Simulation summary

r2SCAN + a Boltzmann size-effect model predicts that B2 ZnRh ((111) top surface, current along [10-1], single crystal with fully diffuse surfaces) (remark: not checked against measurements; its bulk resistivity comes from a calculation that missed its lab check) has a thin-film resistivity at 295 K and 5 nm thickness of 10.6 μΩ cm, a thin-film resistivity at 295 K and 10 nm thickness of 7.71 μΩ cm and a thin-film resistivity at 295 K and 20 nm thickness of 6.08 μΩ cm.